According to r²SCAN+rVV10, the band of the O-H stretch of weakly hydrogen-bonded OH bonded to Si (the lower in wavenumber of 2 such; one mode per cell) at the reacting site before the step O-H* + Ru(EtCp)(dmpd) → O-Ru(EtCp)* + Hdmpd (dmpd = 2,4-dimethylpentadienyl) on α-cristobalite SiO2(101) with a single-silanol density of 4.9 nm⁻² (1.6 nm² per periodic cell) (remark: not checked against measurements) has an infrared band strength per cell for out-of-plane polarisation of 18 km/mol.